DFT results

According to transition-state theory on r2SCAN+rVV10 (no better than guessing on published processes), the initial uptake of isopropoxodimethylaluminium after the inhibitor bis(dimethylamino)dimethylsilane (100 Pa; a full layer wherever it stays) on bare W(110) versus amorphous SiO2 with 4.1 OH per nm² (precursor at 10 Pa) (remark: this method missed its lab check on sticking probabilities; first steps on ideal surfaces, not a film's selectivity; one patch of a glass that a learned potential made; the reference surface relaxed to a lower form; the slab has a lower form; this approach missed its lab check on selectivity; uptake on SiO2 is rough; uptake on W(110) is rough) has a log10 of the uptake rate on W(110) over that on SiO2 (150 °C) of -7.8 and a log10 of the uptake rate on W(110) over that on SiO2 (250 °C) of -7.0.